Simulation summary

At the LAK level, TiMn5Ge2 [P-4m2] (at 12 GPa) (remark: doubtful) shows a magnetic moment of 1.33 μB/atom.
At the LDA level, RbAlS2 [P42/m] shows an electron effective mass of 0.36 m_e.
At the r²SCAN level, trigonal Zn6S2SeTe3 [P3m1] shows a lattice constant a of 4.108 Å, a lattice constant c of 20.10 Å, a density of 5.190 g/cm³ and a mean distance to the nearest neighbour of 2.457 Å.
At the SevenNet-l3i5 (machine-learned potential) level, orthorhombic GaBAs2 [Pmc2_1] shows a volume of 17.8 Å³/atom.
According to r²SCAN, tetragonal CaTiN2 [I4_1/amd] has a lattice constant a of 4.557 Å, a lattice constant c of 9.001 Å, a density of 4.121 g/cm³ and a mean distance to the nearest neighbour of 2.087 Å.
At the GGA-PBEsol level, tetragonal ordered LaRuSn0.5Si0.5 [P4mm] shows a formation energy of -0.64 eV/atom.
At the r2SCAN+D3(BJ) level, HfSn2SSe5 [P3m1] (-0.75% uniaxial strain along [1-100]) shows a hole mass (harmonic mean over directions) of 0.515 m_e, an energy relative to the unstrained cell of 0.533 meV/atom and a uniaxial stress, positive in tension of -0.853 GPa.
According to LDA, tetragonal Y4Rh3Pt [P4/mmm] (remark: doubtful: it includes the strain energy of another functional's geometry) has a formation energy of -0.92 eV/atom.
At the PET-MAD-S 1.6 (machine-learned potential) level, K2LiGaF6 [Fm-3m] shows a shear modulus (Hill average) of 30.65 GPa, a Young's modulus (Hill average) of 77.56 GPa, an elastic constant C11 of 80.99 GPa, an elastic constant C12 of 42.13 GPa, an elastic constant C44 of 41.60 GPa and a Poisson's ratio (Hill average) of 0.265.
At the SCAN level, tetragonal BaRhIrSn2 [P4/nmm] shows a reflectance at 589 nm of 55.82 %, a refractive index at 589 nm of 2.429, an extinction coefficient at 589 nm of 3.199, a refractive index at 193 nm of 1.883 and an extinction coefficient at 193 nm of 1.610.
According to GGA-PBEsol, TiFe4In [F-43m] (+1.6% biaxial strain in the (111) plane) (remark: doubtful) has a lattice constant a of 6.790 Å, a density of 8.196 g/cm³, a mean distance to the nearest neighbour of 2.511 Å, a shortest distance from In to its first shell of neighbours of 2.785 Å, a longest distance from In to its first shell of neighbours of 2.952 Å and a strain normal to the (111) plane of -1.120 %.
At the GGA-PBEsol level, orthorhombic Pd5Al3 [Cmmm] shows a theoretical band gap of 0.00 eV.
According to optB88-vdW, orthorhombic Ta2Nb3Au [Cmmm] has a density of states within about 0.2 eV of the Fermi level of 0.980 states/eV per atom.
At the MACE-MPA-0 (machine-learned potential) level, orthorhombic In4BP4Sb [Imm2] shows a lowest optical phonon at the zone centre (negative if imaginary) of -50.95 cm⁻¹.
At the DD-PBE0 level, tetragonal Sr4CdS5 [I4/mmm] shows a theoretical smallest direct gap of 2.890 eV.
At the HSE level, Mn6C2O [Cmmm] shows a magnetic moment of 2.31 μB/atom.
According to SevenNet-l3i5 (machine-learned potential), trigonal HgZn5Se4Te2 [P31m] has a lowest optical phonon at the zone centre (negative if imaginary) of 37.59 cm⁻¹.
According to AM05, tetragonal Sr3Zn [P4/mmm] (+3% biaxial strain in the (001) plane) has a density of states within about 0.2 eV of the Fermi level of 1.009 states/eV per atom and a mean Fermi velocity of 3.254 10⁵ m/s.
According to MACE-MPA-0 (machine-learned potential), Co3Ge2Se2 [R-3m] has a formation energy of -0.06 eV/atom.
According to r²SCAN, orthorhombic MoRu3 [Pmm2] (+2% uniaxial strain along [010], other dimensions held) has a mean distance to the nearest neighbour of 2.697 Å, a shortest distance from Ru to its first shell of neighbours of 2.691 Å and a longest distance from Ru to its first shell of neighbours of 2.769 Å.
According to GGA-PBEsol, hexagonal FeCo3 [P-6m2] has a formation energy of 0.05 eV/atom.
According to optB88-vdW, cubic Zr4Ni5Pt3Sn4 [P-43m] (remark: doubtful: it includes the strain energy of another functional's geometry) has a formation energy of -0.60 eV/atom.
According to HSE, tetragonal ZrSiS4 [I4_1/amd] (at 4 GPa) has a theoretical smallest direct gap of 2.823 eV.
According to WC, tetragonal MnCo2Ga3 [P4/mmm] (at 12 GPa) has a volume of 11.4 Å³/atom.